Computed values

When Ag2Na3H5 in C2/m is calculated with GGA-PBEsol, the min. optical phonon freq. at Γ (imag. as negative) is -494.0 cm^-1, the orientationally averaged electronic relative permittivity ε_r,∞ is 4.979 and the polarization-averaged long-wavelength refractive index is 2.231.

We ran GGA-PBEsol on ordered Ga0.875Al0.125N in R3m, #160 and found that its min. optical phonon freq. at Γ (imag. as negative) is 59.16 cm^-1, its average lattice thermal conductivity at room temperature is 123.5 W/m·K, its basal-plane (⊥ c) lattice thermal conductivity at room temperature is 140.6 W/m·K, its lattice thermal conductivity parallel to c (300 K) is 89.39 W/m·K and its directionally averaged lattice thermal conductivity at room temperature without isotope scattering is 145.9 W/m·K.

We ran GGA-PBEsol on Cu4SnGeS6 in Cm, #8 ((100) plane strained biaxially by +1%) and found that its min. optical phonon freq. at Γ (imag. as negative) is 60.72 cm^-1.

When NaLaTe2 (sodium lanthanum telluride) in R-3m, #166 is calculated with PET-OMat-S+D3(BJ) (machine-learned potential), the min. optical phonon freq. at Γ (imag. as negative) is 91.28 cm^-1.

When ZnGa2SiAs4 in I-42m (-1% biaxial strain in the (100) plane) is calculated with PET-OMAD-S (machine-learned potential), the min. optical phonon freq. at Γ (imag. as negative) is 71.69 cm^-1.

We ran r²SCAN on AgCu2AsSe4 in I-42m, #121 and found that its min. optical phonon freq. at Γ (imag. as negative) is 24.21 cm^-1, its average lattice thermal conductivity at room temperature is 1.172 W/m·K, its basal-plane (⊥ c) lattice thermal conductivity at room temperature is 1.248 W/m·K and its directionally averaged lattice thermal conductivity at room temperature without isotope scattering is 1.175 W/m·K.

When Lu2C3N6 in C2/m, #12 is calculated with r²SCAN, the min. optical phonon freq. at Γ (imag. as negative) is 85.18 cm^-1, the orientationally averaged electronic relative permittivity ε_r,∞ is 4.336 and the polarization-averaged long-wavelength refractive index is 2.082.

When B2 RhAl (uniaxially strained by -1% along [110]) is calculated with r²SCAN, the min. optical phonon freq. at Γ (imag. as negative) is 283.6 cm^-1.

When In4NAs3 in R3m, #160 ((0001) biaxial strain, ε_∥ = -2.4%, ε_⊥ = 0) is calculated with PET-OMat-S (machine-learned potential), the min. optical phonon freq. at Γ (imag. as negative) is 29.81 cm^-1.

We ran r²SCAN on the Nb-Au compound Nb7Au in P4/mmm, #123 (pressurized to 8 GPa) and found that its min. optical phonon freq. at Γ (imag. as negative) is 99.16 cm^-1.

We ran HISS on Na2MoO2Se2 in C2/c, #15 (same cell size and shape as Na2MoO2S2) (remark: doubtful: it relaxed to a cell whose proportions differ from the given one's by over 8%) and found that its min. optical phonon freq. at Γ (imag. as negative) is 29.41 cm^-1.

When Mg3BeTe4 in P-43m is calculated with BLYP, the min. optical phonon freq. at Γ (imag. as negative) is 65.05 cm^-1.

We ran MACE-MPA-0 (machine-learned potential) on the V-Pd-Cu compound V2PdCu in P4/mmm, #123 and found that its min. optical phonon freq. at Γ (imag. as negative) is 97.97 cm^-1.

When the Ta-Cr compound Ta5Cr in P4/mmm, #123 is calculated with PET-OMat-S (machine-learned potential), the min. optical phonon freq. at Γ (imag. as negative) is 47.48 cm^-1.

We ran LDA on VNiSb (vanadium nickel antimonide) in F-43m, #216 (pressurized to 2.5 GPa) and found that its min. optical phonon freq. at Γ (imag. as negative) is 216.7 cm^-1.

We ran GGA-PBEsol on SrCuZnGa2 in I-4m2 and found that its min. optical phonon freq. at Γ (imag. as negative) is 45.63 cm^-1.